1. CsHgZn3As3 (space group No. 25): DFT-PBEsol heat of formation -0.18 eV atom⁻¹
2. Ti2RhN (space group No. 166): rev-vdW-DF2 (remark: doubtful: it includes the strain energy of another functional's geometry) heat of formation -1.29 eV atom⁻¹
3. SrAuGe3 (space group No. 107): rSCAN (remark: doubtful: it includes the strain energy of another functional's geometry) heat of formation -0.40 eV atom⁻¹
4. Nb2IrPd (space group No. 123): MS2 heat of formation -0.47 eV atom⁻¹
5. Cd5ZnS4Se2 (space group No. 25): DFT-r2SCAN heat of formation -0.81 eV atom⁻¹
6. Ca6TiO8 (space group Fm-3m): DFT-PBEsol heat of formation -3.11 eV atom⁻¹
7. RbO2F2 (space group No. 12): DFT-HSE06 heat of formation -0.78 eV atom⁻¹
8. CoAg2SnSe4 (space group No. 82): DFT-PBEsol (remark: not the ground state) heat of formation -0.14 eV atom⁻¹
9. Zr2Se (space group No. 164): mBEEF heat of formation -0.87 eV atom⁻¹
10. Sc3ZrAs2 (space group No. 115): DFT-PBEsol heat of formation -1.01 eV atom⁻¹
11. Ba2CN2Br2 (space group No. 12): r²SCAN+D4 heat of formation -1.76 eV atom⁻¹
12. ordered Cd0.25Zn0.75S0.75Te0.25 (space group No. 156): DFT (LDA) heat of formation -0.60 eV atom⁻¹
13. TaFeRh2 (space group No. 123): BEEF-vdW (remark: doubtful) heat of formation -0.41 eV atom⁻¹
14. La2Y2O (space group P4/mmm): DFT-r2SCAN heat of formation -1.25 eV atom⁻¹
15. HfWSe2Te2 (space group No. 187): rVV10 heat of formation -0.40 eV atom⁻¹
16. NbNi2Zn (space group No. 123): DFT (LDA) heat of formation -0.27 eV atom⁻¹